{"formula": "HfNiAs2(001) surface", "sg": "Pnma, orthorhombic", "case": "slab thickness = 6.5 Å", "xc": "r2SCAN+rVV10", "surface energy σ [J/m2]": 1.45}
{"formula": "Hg2Rb4O(010) surface", "sg": "C2/m, monoclinic", "case": "slab thickness = 4.2 Å", "xc": "LDA", "remark": "doubtful: it includes the strain energy of another functional's geometry", "surface energy σ [J/m2]": 0.23}
{"formula": "YScIr", "sg": "Pnma", "case": "(001) surface, 4.3 Å film", "xc": "vdW-DF3-opt2", "remark": "doubtful: it includes the strain energy of another functional's geometry", "surface energy σ [J/m2]": 1.03}
{"formula": "Pd4SrSi2(001) surface", "sg": "P42/mnm, tetragonal", "case": "slab thickness = 7.5 Å", "xc": "r2SCAN", "surface energy σ [J/m2]": 1.38}
{"formula": "Al4Mo(100) surface", "sg": "I4/m, tetragonal", "case": "slab thickness = 13.1 Å", "xc": "HSE06", "remark": "doubtful: it includes the strain energy of another functional's geometry", "surface energy σ [J/m2]": 1.90}
{"formula": "Al2AuSc3(110) surface", "sg": "P4/mmm, tetragonal", "case": "slab thickness = 9.6 Å", "xc": "AM05", "remark": "doubtful: it includes the strain energy of another functional's geometry", "surface energy σ [J/m2]": 1.49}
{"formula": "Fe3As(0001) surface", "sg": "P63/mmc, hexagonal", "case": "slab thickness = 4.2 Å", "xc": "PBEsol", "surface energy σ [J/m2]": 1.43}
{"formula": "Zn2HgSe3(010) surface", "sg": "Cc, monoclinic", "case": "slab thickness = 18.5 Å", "xc": "Stillinger-Weber (force field)", "surface energy σ [J/m2]": 0.74}
{"formula": "Ga3As2Sb(110) surface", "sg": "Cmc21, orthorhombic", "case": "slab thickness = 8.1 Å", "xc": "PET-OMat-S (machine-learned potential)", "surface energy σ [J/m2]": 0.42}
{"formula": "PbAgAsS3(001) surface", "sg": "P21/c, monoclinic", "case": "slab thickness = 3.6 Å", "xc": "r2SCAN", "surface energy σ [J/m2]": 0.22}
{"formula": "GdTaO4", "sg": "P2/c", "case": "(010) surface, 10.9 Å film", "xc": "PBEsol", "surface energy σ [J/m2]": 0.72}
{"formula": "Al4GaAs4Sb(100) surface", "sg": "I-4m2, tetragonal", "case": "slab thickness = 6.1 Å", "xc": "PET-MAD-S 1.6+D3(BJ) (machine-learned potential)", "surface energy σ [J/m2]": 0.92}
{"formula": "MgTi4O8", "sg": "F-43m", "case": "(001) surface, 12.6 Å film", "xc": "r2SCAN", "surface energy σ [J/m2]": 0.77}
{"formula": "RhHf5Sb2(101) surface", "sg": "I4/mcm, tetragonal", "case": "slab thickness = 7.3 Å", "xc": "PBEsol", "surface energy σ [J/m2]": 1.72}
{"formula": "RhGe4(10-10) surface", "sg": "P3121, trigonal", "case": "slab thickness = 8.9 Å", "xc": "r2SCAN+rVV10", "surface energy σ [J/m2]": 1.29}
{"formula": "CuRuMo2(110) surface", "sg": "P4mm, tetragonal", "case": "slab thickness = 4.5 Å", "xc": "MACE-MPA-0 (machine-learned potential)", "surface energy σ [J/m2]": 1.80}